Computed values

Ag4TiTe4 (No. 121) / HSE06 hybrid DFT / Debye temperature derived from elastic moduli: 155.8 K
W2CuGa (No. 47) / optPBE-vdW (remark: without LO-TO splitting) / maximum zone-center phonon frequency (no LO-TO splitting): 227 1/cm
GaAsSSe3 (No. 1) / PET-OMat-S+D3(BJ) (machine-learned potential) / lowest optical-branch frequency at the BZ center (negative for an imaginary mode): 50.12 1/cm
TiRhCoNi (Pmmm) / PBEsol+DMFT / highest long-lived on-site d-electron moment in the paramagnetic (PM) phase: 0.611 Bohr magnetons / maximum short-time (τ = 0) d-shell moment: 1.591 Bohr magnetons / quasiparticle mass enhancement: 1.737
full-Heusler TaFe2Al (No. 225), biaxially strained by +1.6% in the (110) plane / EAM (force field) / cell volume per atom: 13.8 Å³ per atom
Lu4N2S2Se (No. 12) / r2SCAN meta-GGA / E_f: -2.15 eV/atom
Zr2PtAu (No. 123) / HSE06 hybrid DFT / density of states N(E) averaged over approximately E_F ± 0.2 eV: 0.829 states/eV per atom / average Fermi velocity: 5.952 10⁵ m/s
Li2AgAuZrS4 (No. 23) / HSE06 hybrid DFT / calculated electronic band gap: 2.38 eV
La2Rh2AlSi (No. 99) / r2SCAN meta-GGA / ρ_calc: 6.744 g/cc / average nearest-neighbor distance: 2.677 Å / lattice parameter a: 4.217 Å / cell parameter along the c axis: 7.459 Å / mean Rh-site bond distance (CN = 4): 2.465 Å
PtCu3 (No. 194) / HSE06 hybrid DFT / calculated electronic band gap: 0.00 eV; vs experimental value: PtCu3 (disordered fcc (A1), Fm-3m): band gap = 0 eV (metallic, no gap)
TiVGe (I4/mmm), +1% uniaxial strain along [100], other dimensions held / MACE-MPA-0 (machine-learned potential) / total energy per atom referenced to zero strain: 1.004 meV atom⁻¹ / axial stress under uniaxial loading (tensile positive): 2.092 GPa
NbRu3B (Pm-3m) / SevenNet-l3i5 (machine-learned potential) / isotropic shear modulus μ (Hill approximation): 65.05 GPa / Young's modulus E in the Hill approximation: 181.2 GPa / elastic stiffness constant C11: 402.2 GPa / elastic stiffness constant C12: 220.3 GPa / elastic stiffness constant C44: 51.84 GPa / polycrystalline Poisson's ratio ν (Hill average): 0.393
wurtzite InSb (P63mc), -4.5% biaxial strain in the (0001) plane, other dimensions held / HSE06 hybrid DFT / calculated minimum direct energy gap: 0.672 eV / total energy per atom referenced to zero strain: 54.50 meV atom⁻¹ / mean biaxial stress (tension positive): -6.082 GPa; vs experimental value: unstrained InSb (cubic, F-43m): band gap = 0.18 eV (300 K)
MoSi2-type Au2Al / mBEEF / density of states N(E) averaged over approximately E_F ± 0.2 eV: 0.231 states/eV per atom / average Fermi velocity: 11.91 10⁵ m/s
half-Heusler NbIrGe (No. 216), +3% strain along the [111] axis, no transverse cell relaxation / r2SCAN50 / calculated electronic band gap: 3.56 eV
Nb2PtPd3 (No. 25) / PET-OMAD-S (machine-learned potential) / lowest optical-branch frequency at the BZ center (negative for an imaginary mode): 74.70 1/cm